Calculated properties

bare α-Al2O3(0001), reaction InMe3 → InMe2* + Me* (dissociative adsorption), 1.37 nm² surface cell; r2SCAN+rVV10 (remark: other bonds change too); zero-point correction to the reaction energy (from the separated reactants to the product): -0.01 eV
amorphous In-Zn oxide (In:Zn = 5:1), O atom (bonded to 4 In; 2.66 Å from the defect) at an O vacancy holding two H (charge +2; as one H on metal and a hydroxyl; the missing O was bonded to 3 In; nearest metals In at 2.1 Å, In at 2.1 Å, In at 2.3 Å, In at 3.4 Å and In at 3.6 Å); DFT (r2SCAN) (remark: such values missed their lab check; a learned potential made the glass; includes a lasting rearrangement of the glass); nuclear quadrupole coupling constant C_Q of ¹⁷O: -1.86 MHz; asymmetry parameter of the nuclear quadrupole interaction: 0.32
NH2* + O* -> NH* + OH* on Al/Ni-terminated NiAl (110); rev-vdW-DF2 (remark: this method missed its lab check; a lower minimum lies just before the saddle); ΔE‡ from the separately adsorbed reactants: 1.03 eV
Ge-I, oxygen on a lattice site (O_Ge), spin state with total moment 1 μB for defect charge -1 and 0 μB for defect charge -2; hybrid DFT (HSE06) (remark: it has rearranged away from the named sites); trap level E_t − E_v (2-/1-): 0.59 eV; trap depth E_c − E_t (2-/1-): 0.20 eV